We ran HSE on neutral Va(F) in NaAlPO4F in C2/c (48-atom supercell) and found that its calculated widest gap near the Fermi level is 3.307 eV, its calculated gap between filled and empty levels is 2.439 eV, its net spin moment of the cell is 1 μB and its largest spin moment on one atom is 0.049 μB.